Computed values

| crystal | system | theory | result |
|---|---|---|---|
| C$_{2}$H$_{5}$* on CH$_{2}$CHCH$_{2}$-precovered Ru(0001), 2.9 CH$_{2}$CHCH$_{2}$ nm⁻² | surface cell area 1.02 nm² | rev-vdW-DF2 | shortest interfacial C–Ru bond, adsorbate C to surface Ru 2.17 angstrom; shortest interfacial H–Ru bond, adsorbate H to surface Ru 1.97 angstrom; maximum C-H bond length within the adsorbate 1.16 angstrom; C-C bond length of the adsorbed species 1.53 angstrom |
| CCHCC adsorbed on RuAl(110) exposing both Al and Ru atoms | - | rev-vdW-DF2 | shortest interfacial C–Ru bond, adsorbate C to surface Ru 1.91 angstrom; shortest interfacial C–Al bond, adsorbate C to surface Al 2.17 angstrom; maximum C-C bond length within the adsorbate 1.44 angstrom; internal C-H bond length of the adsorbate 1.09 angstrom |